DFT results

* the aqueous cleavage of the Si-Si bond of SiHF-Si on an edge of a ten-atom cage cut from silicon and capped with H, as on a (100) face (a cluster model of silicon) by NH2O⁻, 3 further explicit waters, etchant at 1 mol/L, associative path: ωB97M-V/SMD//B3LYP-D4 (remark: this method missed its lab check; no saddle was found, so a constrained structure stands in for it) relative electronic energy of TS1 (Si–O bond forming, separated reactants = 0) -38.6 kJ mol⁻¹
* reaction Ge(OH)₂F-GeH₃ + HF₂⁻ (Ge-Ge cleavage, aqueous, Ge cluster model), 3 additional explicit water molecules, 1 M etchant, associative mechanism: ωB97M-V/SMD//B3LYP-D4 (remark: this method missed its lab check; the vibrations don't confirm a saddle) relative electronic energy of TS1 (Ge–F bond forming, separated reactants = 0) -37.3 kJ mol⁻¹
* cleavage of the Si–H bond in Si(SiH₃)₂(OH)-H (Si cluster model) by aqueous OH⁻, 3 additional explicit water molecules, 1 M etchant, associative mechanism: ωB97M-V/SMD//B3LYP-D4 (remark: this method missed its lab check; no saddle was found, so a constrained structure stands in for it) relative electronic energy of TS1 (Si–O bond forming, separated reactants = 0) -39.1 kJ mol⁻¹, second-step (Si–H bond scission) transition-state electronic energy relative to the reactants at infinite separation -22.6 kJ mol⁻¹
* aqueous-phase oxidation of SiH₂(OH)-SnH₃ (a model cluster for SiGeSn) with H₂O₂ at the Si-Sn bond, 3 additional explicit water molecules, 1 M etchant, stepwise oxidation: ωB97M-V/SMD//B3LYP-D4 (remark: this method missed its lab check) ΔEel(separated reactants → TS1, Si–O formation + 2 H transfers) 19.4 kJ mol⁻¹, electronic energy change from the separated reactants to the first intermediate (adduct) 17.0 kJ mol⁻¹, electronic energy of the second saddle point (2 H transferred) relative to the separated-reactant asymptote 18.8 kJ mol⁻¹, ΔE_elec of INT2 (adduct) vs. separated reactants -16.9 kJ mol⁻¹, electronic energy of the third transition state relative to the separated reactants (Sn-O forms, Si-Sn breaks, O-O breaks and H transfer) 21.6 kJ/mol
* Si–Si bond cleavage in the silicon cluster model SiHF₂-SiH₃ by OH⁻ in the presence of N(CH₃)₄⁺ in aqueous solution, explicit solvation by 3 extra waters, 1 molar etchant in preassociated form, associative channel: ωB97M-V/SMD//B3LYP-D4 (remark: this method missed its lab check; no saddle was found, so a constrained structure stands in for it) relative electronic energy of TS1 (Si–O bond forming, separated reactants = 0) -24.8 kJ mol⁻¹
* aqueous Si-O scission with H₃PO₄ as the etching species (SiF₃-OSi(OH)₃ cluster for SiO₂), 6 additional explicit water molecules, 1 M etchant, associative mechanism: ωB97M-V/SMD//B3LYP-D4 (remark: this method missed its lab check; no saddle was found, so a constrained structure stands in for it) relative electronic energy of TS1 (Si–O bond forming, separated reactants = 0) -42.1 kJ mol⁻¹
* cleavage of SiF₃-SiH₂BH₃⁻ at its Si-Si bond by OH⁻ in water, as a cluster model for boron-doped silicon, 3 additional explicit water molecules, 1 M etchant, associative mechanism: ωB97M-V/SMD//B3LYP-D4 (remark: this method missed its lab check; no saddle was found, so a constrained structure stands in for it; continuum solvation is poor at so high a charge) electronic energy ΔE of transition state 1 (hydrogen transfer and Si–O bond formation) referenced to the free reactants -25.9 kJ mol⁻¹
* Ge–Si bond oxidation in Ge(SiH₃)(OH)₂-SiH₃ (SiGe model cluster) by aqueous HO₂⁻, 2 additional explicit water molecules, 1 M etchant, stepwise oxidation: ωB97M-V/SMD//B3LYP-D4 (remark: this method missed its lab check) relative electronic energy of TS1 (Si–O bond forming, separated reactants = 0) -45.9 kJ mol⁻¹, electronic energy of the first intermediate relative to the separated reactants (with the bond whole) -66.9 kJ/mol, second-step (Ge–Si bond scission) transition-state electronic energy relative to the reactants at infinite separation -48.2 kJ mol⁻¹, electronic energy of the second intermediate relative to the separated reactants (with the bond broken and nothing in its place) -85.1 kJ/mol, electronic energy of the third transition state relative to the separated reactants (Ge-O forms and O-O breaks) -38.5 kJ/mol